Simulation summary

compound	case	method	remark	lasting energy change (of the relaxed slab and whatever left it, at rest, over the untouched slab and the free projectile) [eV]
monolayer hexagonal BN (h-BN), freestanding	one impact of a neutral 50 eV Ar atom, incident at 30° from the normal, on a line that passes 1.61 Å from B at the top and 0.39 Å from N at the top, slab at 0 K	RPBE on r2SCAN geometries	not checked against measurements; one trajectory, not a mean	11.95
molybdenum (110) with 0.5 monolayer of adsorbed oxygen in threefold hollow sites, forming a (2×1) superstructure	one impact of a neutral 25 eV Ar atom, incident normally, aim point 0.1 Å from the uppermost atom, O, path passing O 1.1 Å above the top at 0.10 Å and Mo at the top at 1.65 Å, slab at 0 K	RPBE on r2SCAN geometries	not checked against measurements; one trajectory, not a mean	0.38